Simulation summary

Tl2MnF6 (space group P-3m1, trigonal) by HSE06 hybrid DFT -> largest spin moment on one atom 2.877 μB
K2MnCl4Br2 (space group I4/mmm, tetragonal), under uniaxial strain of +2.4% in the [001] direction, other dimensions fixed by HSE06 hybrid DFT -> largest spin moment on one atom 3.131 μB
MnTe (space group I-4m2) by PBEsol+SOC -> largest spin moment on one atom 4.135 μB, largest orbital moment on one atom, in size 0.037 μB; vs measured: MnTe (NiAs type, P63/mmc): ordered moment = 5 μB (for Mn)
Sr2FeNbO6 (space group C2/m, monoclinic) by r2SCAN+rVV10 (remark: not the ground state) -> largest spin moment on one atom 4.063 μB
alpha-O (space group C2/m), at 1.5 GPa by rVV10 -> largest spin moment on one atom 0.645 μB
Ba2MnO3 (space group P-3m1, trigonal), pressurized to 16 GPa by HSE06 hybrid DFT -> largest spin moment on one atom 4.548 μB
CsScMnCl6 (space group P312, trigonal) by MS1 -> largest spin moment on one atom 4.560 μB
CaFeBi2O6 (space group R3, rhombohedral) by r2SCAN meta-GGA -> largest spin moment on one atom 1.697 μB
MnS2 (space group Fd-3m, cubic), fixed TiS2 cell by r2SCAN meta-GGA -> largest spin moment on one atom 3.275 μB; vs measured: unstrained MnS2 (pyrite, Pa-3): ordered moment = 5 μB (for Mn)
K3CrO4 (space group I-42m, tetragonal) by WC -> largest spin moment on one atom 0.845 μB
VTiTaO6 (space group P42nm, tetragonal) by HSE06 hybrid DFT -> largest spin moment on one atom 1.829 μB
Rb2VF4 (space group I4/mmm), spins 120° spiral by PBEsol+U -> largest spin moment on one atom 2.226 μB, energy relative to the parallel start -19.09 meV per V atom